Compound & Space group & System & Method & Result \\
\hline
BaCo$_2$N$_2$ & I4/mcm & C at the N position (C$_{\mathrm{N}}$), substituted fraction x = 1/12 & r2SCAN & density of states within about 0.4 eV of the Fermi level 0.333 states/eV per atom \\
Sc$_5$Si$_3$ & P6$_3$/mcm & Ti at the Sc position (Ti$_{\mathrm{Sc}}$) (8-fold site), substituted fraction x = 1/30 & PBEsol & density of states within about 0.4 eV of the Fermi level 0.725 states/eV per atom \\
HfZr2TiN4 & P-6m2 & (11-20) surface, 4.6 Å film & optB88-vdW & work function 3.80 eV \\
MnCrIr6 & P-6m2 & - & PBEsol+SOC & density of states within about 0.4 eV of the Fermi level 0.915 states/eV per atom; largest spin moment on one atom 2.341 μB; largest orbital moment on one atom, in size 0.155 μB \\